formula, symmetry, theory, density-of-states mass of the holes in HSE06 [mₑ]
In2Se2S, I41md, "HSE06 with spin-orbit coupling where it matters, at 300 K", 0.83